Computed values

At the CHGNet 0.3.0 (machine-learned potential) level, NiPdGe₂ (space group P2₁/m, monoclinic) (-3% biaxial strain in the (010) plane) shows a volume of 15.1 Å³ per atom.

According to PBEsol+D3(BJ), Pb₈SnSi (space group Cm, monoclinic) has a volume of 36.6 Å³ per atom.